## NbMoN2 (P-3m1), under biaxial strain of +3% in the (11-20) plane, other dimensions fixed
GGA-PBEsol results
average nearest-neighbor distance ⟨dNN⟩: 2.221 Å
minimum first-shell distance around Mo: 2.211 Å
longest Mo bond length in the first coordination shell: 2.220 Å

## cadmium sulphide (CdS) (P6_3mc), cell parameters taken from CdSe
GGA-PBEsol results
average nearest-neighbor distance ⟨dNN⟩: 2.632 Å
mean bond length between the S site and its 4 nearest neighbours: 2.635 Å

## SrBi3 (Pm-3m), on the lattice of CaBi3
GGA-PBEsol results
average nearest-neighbor distance ⟨dNN⟩: 3.477 Å
mean bond length between the Sr site and its 12 nearest neighbours: 3.477 Å

## Au2AgInSn4 (P2/m), cell parameters taken from Au2CuInSn4
r²SCAN results
average nearest-neighbor distance ⟨dNN⟩: 2.781 Å
mean bond length between the Ag site and its 8 nearest neighbours: 2.805 Å

## B2 rubidium bromide, uniaxially strained by +2.25% along [110], zero transverse strain
GGA-PBEsol results
average nearest-neighbor distance ⟨dNN⟩: 3.527 Å
minimum first-shell distance around Rb: 3.527 Å
longest Rb bond length in the first coordination shell: 3.580 Å

## FePb2TaO6 (Fm-3m), on the lattice of ScPb2TaO6
GGA-PBE results
average nearest-neighbor distance ⟨dNN⟩: 2.201 Å
mean bond length between the Fe site and its 6 nearest neighbours: 2.079 Å

## RbLiF2 (C2/c), uniaxially strained by +2.4% along [100], zero transverse strain
GGA-PBEsol results
average nearest-neighbor distance ⟨dNN⟩: 2.083 Å
minimum first-shell distance around Li: 1.828 Å
longest Li bond length in the first coordination shell: 1.885 Å

## Al3AsSb2 (P3m1), cell parameters taken from Ga3AsSb2
GGA-PBE results
average nearest-neighbor distance ⟨dNN⟩: 2.588 Å
mean bond length between the Al site and its 4 nearest neighbours: 2.629 Å

## ThAu2Al2 (P4/nmm), under biaxial strain of +1.5% in the (110) plane, other dimensions fixed
r²SCAN results
average nearest-neighbor distance ⟨dNN⟩: 2.724 Å
minimum first-shell distance around Th: 3.340 Å
longest Th bond length in the first coordination shell: 3.482 Å

## Ge3Si (R3m), +2.4% shear deformation between [0001] and [11-20]
GGA-PBEsol results
average nearest-neighbor distance ⟨dNN⟩: 2.416 Å
minimum first-shell distance around Ge: 2.405 Å
longest Ge bond length in the first coordination shell: 2.463 Å

## Pd2GeSi (P2_1), cell parameters taken from Ni2GeSi
GGA-PBEsol results
average nearest-neighbor distance ⟨dNN⟩: 2.403 Å
mean bond length between the Pd site and its 13 nearest neighbours: 2.620 Å

## hexagonal InGaO3 (P6_3/mmc), under biaxial strain of +2% in the (0001) plane, other dimensions fixed
GGA-PBEsol results
average nearest-neighbor distance ⟨dNN⟩: 2.017 Å
minimum first-shell distance around In: 2.221 Å
longest In bond length in the first coordination shell: 2.221 Å

## Cu2Sc3GaO8 (R-3m), under biaxial strain of +3% in the (11-20) plane, other dimensions fixed
GGA-PBE results
average nearest-neighbor distance ⟨dNN⟩: 2.046 Å
minimum first-shell distance around Cu: 2.015 Å
longest Cu bond length in the first coordination shell: 2.324 Å

## ruthenium (Ru), under biaxial strain of +1.5% in the (10-10) plane, other dimensions fixed
r²SCAN results
average nearest-neighbor distance ⟨dNN⟩: 2.672 Å
minimum first-shell distance around Ru: 2.672 Å
longest Ru bond length in the first coordination shell: 2.749 Å

## C15b HfNi5, +3% shear deformation between [110] and [001]
GGA-PBEsol results
average nearest-neighbor distance ⟨dNN⟩: 2.427 Å
minimum first-shell distance around Hf: 2.704 Å
longest Hf bond length in the first coordination shell: 2.886 Å

## A15 Nb3Rh, uniaxially strained by +3% along [110], zero transverse strain
GGA-PBE results
average nearest-neighbor distance ⟨dNN⟩: 2.676 Å
minimum first-shell distance around Nb: 2.580 Å
longest Nb bond length in the first coordination shell: 3.228 Å